compound  case  functional  remark  mean Br-Ga ICOHP (added Br bonded to 1 Ga) [eV]  mean Br-Ga bond order ICOBI (added Br bonded to 1 Ga)
initially bare GaN(10-10), after adsorbing 2.0 HBr per nm²  0.99 nm² cell  r²SCAN+rVV10  from a provisional projection  -6.34  0.88